DFT (PBE) gives a sheet of Pb4SO3 (remark: doubtful: the cell and its end members may not have kept one structure) an energy of mixing from PbO and PbS as such sheets of 118.8 meV/atom.